Compound; Symmetry; Functional; Highest spin magnetic moment among all atomic sites [μ_B]
tetragonal EuAl4; No. 139; DFT-PBE; 6.719
rhombohedral ScBiFe2O6; No. 146; DFT-r2SCAN; 3.957